Calculated properties

PBEsol ΔSCF on r2SCAN+rVV10 geometries predicts that an F atom (in F5Mo; bonded to Mo; accepting an H bond from O; one of 4 alike) of reacted MoF6 (split into F5MoO (with O from the slab, on Hf) and F (on Hf)) on hydroxylated monoclinic HfO2(001) surface (7.6 bridging OH/nm²) (surface coverage 0.95 nm⁻²) (remark: not checked against measurements; other products may be lower) has a F 1s binding energy shift relative to F bonded to Mo in gas-phase MoF6 of -2.45 eV.